| Formula | Space group | Case | Method | Density of states within about 0.2 eV of the Fermi level [states/eV per atom] |
|---|---|---|---|---|
| tetragonal Si3C2Ge | I-4m2, No. 119 | uniaxially strained by +1.6% along [110] | PBEsol | 0.200 |